- monoclinic ordered Mg₀.₈₇₅Zn₀.₁₂₅O in Cm, No. 8, point defect F_{O} (site 3 of 8), 1 in 32: HSE (remark: doubtful: it includes the strain energy of another functional's geometry) substitution energy E_sub 1.15 eV